Calculated properties

crystal & space group & system & theory & remark & Seebeck coefficient at 900 K (doping 1e+18 per cm³) [μV/K] & Seebeck coefficient at 900 K (doping 1e+19 per cm³) [μV/K] & Seebeck coefficient at 900 K (doping 1e+20 per cm³) [μV/K] & Seebeck coefficient at 900 K (doping 1e+21 per cm³) [μV/K] \\
\hline
monoclinic Ca1 O3 Se1 & No. 14 & electron carriers & HSE06 + spin-orbit coupling & - & -726 & -528 & -331 & -148 \\
monoclinic Au1 Cs1 H3 N1 & No. 15 & hole carriers & r2SCAN + spin-orbit coupling & The undoped crystal's own electrons and holes change the coefficient by 10 μV/K or more up to 10¹⁸ per cm³ at 900 K, and the second set's often at heavier doping and lower temperature too. Those values hang on the gap, and on giving electrons and holes the same relaxation time. r2SCAN usually makes a gap too narrow. HSE06 gives these bands a gap of 1.08 eV & 526 & 429 & 234 & 77 \\
WO3 & Pbcm & holes & HSE06 + spin-orbit coupling & - & 819 & 621 & 423 & 227 \\
tetragonal O6 Sr2 Ta1 Y1 & No. 87 & electron carriers & HSE06 + spin-orbit coupling & - & -737 & -539 & -342 & -156 \\
petedunnite (CaZnSi$_2$O$_6$) & No. 15 & hole carriers & r2SCAN + spin-orbit coupling & - & 851 & 653 & 455 & 260 \\
monoclinic Cd2 Mg1 O3 & No. 9 & hole carriers & r2SCAN + spin-orbit coupling & The undoped crystal's own electrons and holes change the coefficient by 10 μV/K or more up to 10¹⁸ per cm³ at 900 K, and the second set's often at heavier doping and lower temperature too. Those values hang on the gap, and on giving electrons and holes the same relaxation time. r2SCAN usually makes a gap too narrow. HSE06 gives these bands a gap of 2.01 eV & 317 & 640 & 451 & 256 \\
half-Heusler YPtSb & - & electron carriers & HSE06 + spin-orbit coupling & - & -14 & -468 & -342 & -161 \\
Ba2CaP2 & P21/c & electrons & r2SCAN + spin-orbit coupling & - & -685 & -486 & -290 & -108 \\
monoclinic Al7 B1 N8 & No. 8 & electron carriers & HSE06 + spin-orbit coupling & - & -553 & -357 & -176 & -69 \\
triclinic Zn$_2$(HPO$_3$)$_2$·5H$_2$O & No. 2 & electron carriers & HSE06 + spin-orbit coupling & - & -641 & -443 & -249 & -70 \\
Ag2SnSeS2 & Cmc21 & holes & HSE06 + spin-orbit coupling & - & 676 & 540 & 344 & 160 \\
monoclinic Al4 Cd1 O7 & No. 15 & hole carriers & HSE06 + spin-orbit coupling & - & 735 & 537 & 337 & 129 \\
monoclinic S4 Si1 Sn2 & No. 14 & hole carriers & HSE06 + spin-orbit coupling & - & 733 & 534 & 337 & 142 \\
orthorhombic CaZrO$_3$ & - & hole carriers & HSE06 + spin-orbit coupling & - & 904 & 706 & 508 & 316 \\
monoclinic F8 La2 Sr1 & No. 8 & electron carriers & r2SCAN + spin-orbit coupling & The electrons are so heavy that they may hop rather than move in bands, which the calculation assumes & -969 & -770 & -572 & -373 \\
rock-salt LaSb & - & hole carriers & HSE06 + spin-orbit coupling & - & -25 & -24 & -15 & 67 \\